First-principles data

Within r2SCAN meta-GGA, BaCu2As2 [P4/mmm] (fixed BaPd2As2 cell) is found to have an average nearest-neighbour interatomic distance of 2.763 Å and an avg. NN distance at the Cu site (4 neighbors) of 2.592 Å.
CsKAu2F8 [Imm2] (on the lattice of CsRbAu2F8) was studied in DFT (PBEsol), where its average nearest-neighbour interatomic distance equals 2.087 Å and its avg. NN distance at the K site (12 neighbors) equals 3.137 Å.
Zr4Ge2CN [P-3m1] (fixed Zr4Sn2CN cell) was studied in r2SCAN meta-GGA, where its average nearest-neighbour interatomic distance equals 2.502 Å and its avg. NN distance at the Ge site (12 neighbors) equals 3.193 Å.
Within r2SCAN meta-GGA, Ag2MgGeTe4 [I-42m] (on the lattice of K2MgGeTe4) is found to have an average nearest-neighbour interatomic distance of 2.896 Å and an avg. NN distance at the Ag site (10 neighbors) of 3.665 Å.
Within r2SCAN meta-GGA, MoAu8 [I4/mmm] (remark: doubtful: two programs disagree under PBEsol) is found to have an average nearest-neighbour interatomic distance of 2.879 Å and a c-axis lattice parameter of 4.188 Å.
LaWO4 [Cmmm] (fixed ScWO4 cell) was studied in DFT (PBEsol), where its average nearest-neighbour interatomic distance equals 1.902 Å and its avg. NN distance at the La site (6 neighbors) equals 2.166 Å.
Within r2SCAN meta-GGA, MgPb3Sn2Se6 [P3m1] (+3.6% shear strain between [11-20] and [1-100]) is found to have an average nearest-neighbour interatomic distance of 2.941 Å and a shortest Mg–neighbor distance in the first coordination shell of 2.764 Å.
Within HSE06 hybrid DFT, InAl3P2Sb2 [Cm] (sheared by +2.25% between the [010] and [001] axes) is found to have an average nearest-neighbour interatomic distance of 2.475 Å, a shortest Sb–neighbor distance in the first coordination shell of 2.600 Å and a longest Sb–X distance (X = first-shell neighbor) of 2.755 Å.
Ag2CuGaF6 [C2/m] was studied in r2SCAN meta-GGA (remark: doubtful: two programs disagree under PBEsol), where its average nearest-neighbour interatomic distance equals 1.940 Å and its avg. NN distance at the Cu site (2 neighbors) equals 1.820 Å.
Within r2SCAN meta-GGA, Ta3Mo3Sb2 [R32] (fixed V3Mo3Sb2 cell) is found to have an average nearest-neighbour interatomic distance of 2.565 Å and an avg. NN distance at the Ta site (14 neighbors) of 2.902 Å.
TiTaCoAl5 [P4/mmm] (fixed TiTaNbAl5 cell) was studied in r2SCAN meta-GGA, where its average nearest-neighbour interatomic distance equals 2.792 Å and its avg. NN distance at the Co site (12 neighbors) equals 2.797 Å.
Au3NbSe2Te2 [Cmm2] (fixed Ag3NbSe2Te2 cell) was studied in r2SCAN meta-GGA, where its average nearest-neighbour interatomic distance equals 2.605 Å and its avg. NN distance at the Au site (4 neighbors) equals 2.698 Å.